{"compound": "BeAlH₅", "space_group": "C2/c", "method": "r2SCAN shifted to the HSE06 gap", "refractive index at long wavelengths": 1.81, "electronic permittivity": 3.28, "refractive index at 589 nm": 1.85, "birefringence at long wavelengths": 0.039, "birefringence at 589 nm": 0.043, "Abbe number": 33}
{"compound": "hexagonal Al₄SiC₄", "method": "r2SCAN shifted to the HSE06 gap", "refractive index at long wavelengths": 2.59, "electronic permittivity": 6.72, "refractive index at 589 nm": 2.71, "birefringence at long wavelengths": 0.168, "birefringence at 589 nm": 0.201, "onset of direct absorption at 1 per μm [eV]": 3.68}